{"formula": "La4NbAs2Te", "sg": "P2/m", "case": "on the lattice of La4SbAs2Te", "xc": "DFT (r2SCAN)", "mean density of states in a window of roughly ±0.2 eV centred on EF [states/eV per atom]": 1.022, "polycrystalline shear modulus in the Voigt-Reuss-Hill approximation [GPa]": 24.04, "aggregate Young's modulus Y (VRH) [GPa]": 62.03, "Poisson's ratio (Voigt–Reuss–Hill average)": 0.290, "longitudinal acoustic velocity (polycrystalline average) [km s⁻¹]": 3.687, "transverse elastic wave velocity in the polycrystal [km s⁻¹]": 2.005}
{"formula": "Ga3In3P2Sb4", "sg": "Cm", "xc": "DFT (r2SCAN)", "ΔEf [eV per atom]": -0.2}
{"formula": "Sn2IrLiO6", "sg": "R3", "xc": "MACE-MPA-0 (machine-learned potential)", "cell volume per atom [Å³ per atom]": 12}
{"formula": "AlIn3Sc2N6", "sg": "P3m1", "case": "+1.2% isotropic strain within the (0001) plane", "xc": "hybrid DFT (HSE06)", "cell volume per atom [Å³ per atom]": 12}
{"formula": "Sn2NbS2Se4", "sg": "P3m1", "case": "+2.4% isotropic strain within the (0001) plane", "xc": "r²SCAN+D3(BJ)", "lattice parameter along the a axis [angstrom]": 3.690, "cell length c [angstrom]": 18.28, "D_calc [g/cm³]": 5.474, "average nearest-neighbor distance [angstrom]": 2.680, "min. Se–1NN distance [angstrom]": 2.728, "largest Se–ligand distance in the first coordination shell [angstrom]": 3.281}
{"formula": "Pb3Hg2Se2Te3", "sg": "R3m", "xc": "DFT (r2SCAN)", "ΔEf [eV per atom]": -0.3}
{"formula": "CHN5O3", "sg": "Cc", "case": "-0.8% uniaxial strain along [001]", "xc": "PET-MAD-S 1.6+D3(BJ) (machine-learned potential)", "strain-induced change in total energy [meV atom⁻¹]": 0.030, "σ (uniaxial, tension positive) [GPa]": -0.112}
{"formula": "Sc2SnTe4", "sg": "R-3m", "xc": "r²SCAN+rVV10", "mean density of states in a window of roughly ±0.2 eV centred on EF [states/eV per atom]": 0.778}
{"formula": "Rh3Al", "sg": "Pmmn", "xc": "SevenNet-0 (machine-learned potential)", "ΔEf [eV per atom]": -0.5}
{"formula": "SnLa2SrO6", "sg": "R-3", "xc": "DFT (r2SCAN)", "cell volume per atom [Å³ per atom]": 16}
{"formula": "SnCa2Ba4GeTe8", "sg": "C2/m", "case": "+3% [001]/[010] shear strain", "xc": "hybrid DFT (HSE06)", "calculated band-gap energy [eV]": 2.0}
{"formula": "Ni3Mn", "sg": "P63/mmc", "xc": "PET-OMat-S (machine-learned potential)", "bulk modulus K [GPa]": 167}
{"formula": "Zn4S2SeTe", "sg": "P3m1", "xc": "DFT (r2SCAN)", "lattice parameter along the a axis [angstrom]": 3.985, "cell length c [angstrom]": 26.18, "D_calc [g/cm³]": 4.909, "average nearest-neighbor distance [angstrom]": 2.394}
{"formula": "TaTlO4", "sg": "P2/c", "xc": "DFT-LDA", "remark": "doubtful: it includes the strain energy of another functional's geometry", "ΔEf [eV per atom]": -2.3}
{"formula": "CoIrCeSi2", "sg": "I-4m2", "xc": "DFT-LDA", "mean density of states in a window of roughly ±0.2 eV centred on EF [states/eV per atom]": 1.124}
{"formula": "NaScS2O8", "sg": "C2/m", "xc": "DFT (r2SCAN)", "remark": "doubtful", "harmonic mean of the directional hole effective masses [m_e]": 3.301}
{"formula": "Y4CaSrO8", "sg": "F-43m", "xc": "MACE-MPA-0 (machine-learned potential)", "cell volume per atom [Å³ per atom]": 17}
{"formula": "WMoNb2Ta8", "sg": "I4/mmm", "xc": "SevenNet-0 (machine-learned potential)", "ΔEf [eV per atom]": -0.1}
{"formula": "La4Ag3Au", "sg": "P4/mmm", "case": "at 4 GPa", "xc": "BEEF-vdW", "cell volume per atom [Å³ per atom]": 27}
{"formula": "Mg5ZnSe3Te3", "sg": "P3m1", "case": "-0.75% biaxial strain in the (11-20) plane", "xc": "DFT (PBEsol)", "me* [m_e]": 0.17}
{"formula": "Ti3Pd4Si4", "sg": "Immm", "xc": "DFT (r2SCAN)", "polycrystalline shear modulus in the Voigt-Reuss-Hill approximation [GPa]": 79.65, "aggregate Young's modulus Y (VRH) [GPa]": 207.6, "Poisson's ratio (Voigt–Reuss–Hill average)": 0.303, "longitudinal acoustic velocity (polycrystalline average) [km s⁻¹]": 6.402, "transverse elastic wave velocity in the polycrystal [km s⁻¹]": 3.405, "Debye temperature derived from elastic moduli [K]": 459.5}
{"formula": "AlGa4BP6", "sg": "P3m1", "xc": "MGGAC", "calculated minimum direct energy gap [eV]": 1.456}
{"formula": "Mg3CdSe4", "sg": "Pmm2", "xc": "DFT-LDA", "ΔEf [eV per atom]": -1.1}
{"formula": "SnCr2MnSe6", "sg": "R3", "case": "at the lattice parameters of MnCr2GeSe6", "xc": "DFT (r2SCAN)", "maximum spin magnetic moment on a single atom [Bohr magnetons]": 4.329}
{"formula": "Ag2Co4NbTi", "sg": "P-4m2", "xc": "MACE-MPA-0 (machine-learned potential)", "remark": "without LO-TO splitting", "highest optical phonon frequency at Γ [cm^-1]": 253}
{"formula": "CoLaGe", "sg": "I41md", "xc": "r²SCAN+rVV10", "calculated band-gap energy [eV]": 0.0}
{"formula": "NiIrFeV", "sg": "Pmmm", "case": "+0.5% isotropic strain within the (001) plane", "xc": "MACE-MPA-0 (machine-learned potential)", "cell volume per atom [Å³ per atom]": 12}
{"formula": "Ti3Se4", "sg": "C2/m", "xc": "DFT (PBEsol)", "min. Ti–1NN distance [angstrom]": 2.515, "largest Ti–ligand distance in the first coordination shell [angstrom]": 2.716}
{"formula": "antimony trisulfide", "sg": "P21/m", "xc": "r²SCAN+D4", "ΔEf [eV per atom]": -0.3, "expt.": "Sb2S3 (Pnma): formation enthalpy -36 kcal/mol (298 K)"}
{"formula": "Ga2In4PtLa", "sg": "P4/mmm", "xc": "DFT (PBEsol)", "ΔEf [eV per atom]": -0.5}
{"formula": "H4GeNI3", "sg": "R3", "xc": "r²SCAN+rVV10", "remark": "doubtful: it relaxed to a cell whose proportions differ from the given one's by over 8%", "ΔEf [eV per atom]": -0.5}
{"formula": "hafnium disulfide", "case": "isolated sheet", "xc": "DFT (r2SCAN)", "remark": "without LO-TO splitting", "highest optical phonon frequency at Γ [cm^-1]": 329}